DFT results

We ran DFT (r2SCAN) on the Σ3 (55-4)/(-1-18)[1-10] asymmetric tilt grain boundary in fcc Al and found that its distance from the centre of the largest interstitial void to the nearest atomic nucleus is 2.13 Å. We ran DFT (r2SCAN) on the asymmetric 52.2° grain boundary (5 -11 3)/(-5 -9 7) (Σ31) in fluorite NiSi2 and found that its largest interstitial site radius, center to nearest nucleus is 2.42 Å.